{"compound": "4H-SnS2", "method": "SCAN", "remark": "doubtful: it includes the strain energy of another functional's geometry", "E_f [eV per atom]": -0.47, "observed": "SnS2 (berndtite, P-3m1): formation enthalpy = -153.6 kJ/mol, or -0.53049 eV/atom (298 K)"}